Relaxed structures from a DFT study of W on Si's site in SiC (F-43m); 3C polytype

They can include metastable forms, forms that only their symmetry keeps from distorting, and reference structures, such as a clean host or a free molecule. Many lattices were held, and may come from another functional. Learned potentials proposed many of the starting structures, and made any amorphous part.

A supercell with the defect (108 C, 107 Si and 1 W atoms, charge +1, net moment 1 μB), relaxed in HSE06:
216
Lattice="0 13.0701 0 -13.0701 0 0 0 0 13.0701" pbc="T T T"
Si -8.704 0 0
Si -4.366 0 0
W 0.001 0 0.001
Si -6.535 2.181 0
Si -2.221 2.218 0.017
Si -4.369 4.368 0.003
Si 0 4.363 0
Si -10.89 6.535 0
Si -6.535 6.535 0
Si -2.18 6.535 0
Si -8.701 8.702 0.003
Si 0 8.707 0
Si -10.85 10.852 0.016
Si -6.535 10.889 0
C -11.902 1.142 1.133
C -7.623 1.09 1.09
C -3.279 1.094 1.095
C -9.783 3.284 1.092
C -5.45 3.271 1.091
C -1.091 3.271 1.092
C -11.98 5.446 1.089
C -3.269 5.447 1.09
C -7.621 5.451 1.091
C -9.801 7.623 1.09
C -5.449 7.62 1.091
C -1.09 7.624 1.089
C -11.98 9.799 1.092
C -7.62 9.799 1.091
C -3.287 9.786 1.092
C -1.167 11.929 1.132
C -9.792 11.976 1.095
C -5.447 11.98 1.09
Si -6.535 0 2.181
Si -2.217 0.014 2.213
Si -8.703 2.183 2.182
Si -4.369 2.186 2.186
Si -0.011 2.204 2.203
Si -10.886 4.364 2.179
Si -6.536 4.361 2.182
Si -2.184 4.365 2.185
Si -8.711 6.535 2.181
Si -4.359 6.535 2.181
Si 0 6.535 2.179
Si -10.886 8.705 2.185
Si -6.534 8.709 2.182
Si -2.184 8.706 2.179
Si -13.06 10.866 2.203
Si -8.702 10.884 2.186
Si -4.367 10.887 2.182
Si -10.853 13.056 2.214
C -9.785 1.092 3.281
C -5.45 1.091 3.272
C -1.09 1.09 3.269
C -11.976 3.274 3.273
C -7.623 3.271 3.271
C -3.269 3.269 3.269
C -9.801 5.447 3.27
C -5.446 5.446 3.27
C -1.089 5.447 3.269
C -11.981 7.623 3.269
C -7.624 7.624 3.27
C -3.269 7.623 3.27
C -9.801 9.801 3.269
C -5.447 9.799 3.271
C -1.095 9.796 3.273
C -11.981 11.98 3.269
C -7.62 11.979 3.272
C -3.284 11.977 3.281
Si -4.368 0.002 4.367
Si 0 0 4.362
Si -10.887 2.18 4.363
Si -6.536 2.181 4.361
Si -2.184 2.184 4.364
Si -8.712 4.359 4.359
Si -4.359 4.36 4.36
Si -0.001 4.363 4.362
Si -10.89 6.535 4.359
Si -6.535 6.535 4.359
Si -2.18 6.535 4.359
Si -8.711 8.71 4.36
Si -4.358 8.711 4.359
Si 0.001 8.707 4.362
Si -10.887 10.886 4.364
Si -6.534 10.889 4.361
Si -2.183 10.89 4.363
Si -8.702 13.068 4.367
C -11.98 1.089 5.445
C -3.269 1.09 5.447
C -9.802 3.269 5.447
C -5.446 3.269 5.447
C -1.089 3.269 5.447
C -11.98 5.447 5.447
C -7.624 5.446 5.446
C -3.268 5.446 5.446
C -9.802 7.624 5.446
C -5.446 7.624 5.447
C -1.09 7.623 5.447
C -11.981 9.801 5.447
C -7.624 9.801 5.447
C -3.268 9.801 5.447
C -9.802 11.98 5.447
C -1.09 11.981 5.445
C -7.622 1.091 5.45
C -5.448 11.979 5.45
Si -10.89 0 6.535
Si -6.535 0 6.535
Si -2.18 0 6.535
Si -8.712 2.181 6.536
Si -4.358 2.181 6.535
Si 0 2.179 6.535
Si -10.89 4.358 6.535
Si -6.535 4.359 6.535
Si -2.18 4.358 6.535
Si -8.712 6.535 6.535
Si -4.358 6.535 6.535
Si 0 6.535 6.535
Si -10.89 8.712 6.535
Si -6.535 8.711 6.535
Si -2.18 8.712 6.535
Si -8.712 10.889 6.535
Si -4.358 10.889 6.536
Si 0 10.891 6.535
C -9.801 1.09 7.623
C -5.448 1.091 7.62
C -1.09 1.089 7.625
C -11.981 3.268 7.624
C -7.624 3.269 7.623
C -3.268 3.269 7.623
C -9.802 5.446 7.624
C -5.446 5.446 7.624
C -1.09 5.447 7.623
C -11.98 7.623 7.623
C -7.624 7.624 7.624
C -3.268 7.624 7.624
C -9.802 9.801 7.623
C -5.446 9.801 7.624
C -1.089 9.802 7.624
C -11.98 11.981 7.625
C -7.622 11.979 7.62
C -3.269 11.98 7.623
Si -8.702 0.002 8.703
Si 0 0 8.708
Si -10.887 2.184 8.707
Si -6.534 2.181 8.709
Si -2.183 2.18 8.707
Si -8.711 4.36 8.71
Si -4.358 4.359 8.711
Si 0.001 4.362 8.708
Si -10.89 6.535 8.711
Si -6.535 6.535 8.711
Si -2.18 6.535 8.711
Si -8.712 8.711 8.711
Si -4.359 8.71 8.71
Si -0.001 8.707 8.708
Si -10.887 10.89 8.707
Si -6.536 10.889 8.709
Si -2.184 10.886 8.707
Si -4.368 13.068 8.703
C -11.981 1.09 9.802
C -7.62 1.091 9.799
C -3.285 1.092 9.789
C -9.801 3.269 9.801
C -5.447 3.271 9.799
C -1.094 3.274 9.797
C -11.981 5.447 9.801
C -7.624 5.446 9.801
C -3.269 5.447 9.8
C -9.801 7.623 9.8
C -5.446 7.624 9.801
C -1.089 7.623 9.801
C -11.976 9.796 9.797
C -7.623 9.8 9.799
C -3.269 9.801 9.801
C -9.785 11.978 9.789
C -5.45 11.979 9.799
C -1.089 11.98 9.801
Si -10.853 0.014 10.857
Si -6.535 0 10.889
Si -13.059 2.203 10.868
Si -8.701 2.186 10.884
Si -4.367 2.183 10.889
Si -10.886 4.365 10.885
Si -6.534 4.361 10.888
Si -2.184 4.364 10.891
Si -8.711 6.535 10.889
Si -4.359 6.535 10.889
Si 0 6.535 10.891
Si -10.886 8.706 10.891
Si -6.536 8.709 10.889
Si -2.184 8.705 10.885
Si -8.703 10.887 10.889
Si -4.369 10.884 10.884
Si -0.011 10.866 10.867
Si -2.217 13.056 10.857
C -1.168 1.14 11.939
C -11.903 11.929 11.938
C -9.792 1.094 11.976
C -5.447 1.09 11.98
C -11.98 3.271 11.979
C -7.62 3.271 11.979
C -3.287 3.284 11.978
C -9.801 5.448 11.98
C -1.09 5.446 11.981
C -5.449 5.451 11.979
C -11.98 7.624 11.981
C -7.621 7.619 11.979
C -3.269 7.623 11.98
C -9.783 9.786 11.978
C -5.45 9.799 11.979
C -1.09 9.799 11.978
C -7.623 11.98 11.98
C -3.278 11.976 11.975
Si -10.849 2.218 13.054
Si -8.701 4.368 13.068
Si -4.369 8.702 13.068
Si -2.221 10.852 13.053
